At the r2SCAN meta-GGA level, a neutral Cu vacancy defect in stannite CZSiS shows a change in total cell magnetization due to one vacancy of 0.00 μ_B.